Computed values

CH₂ adsorbed on the Ir(111) surface precovered with 3.9 × 10^14 C atoms/cm², 1.03 nm² cell
functional: rev-vdW-DF2
remark: an adsorbed state may be short-lived; the search may have missed a lower arrangement of the layer
shortest C–Ir bond length between adsorbate and surface: 2.05 Å
r(C–H) within the adsorbate: 1.10 Å